Computed values

formula, space group, case, functional, volume [Å³/atom]
Ag4VO4, I-4, +0.5% biaxial strain in the (100) plane, PET-OMat-S (machine-learned potential), 15.4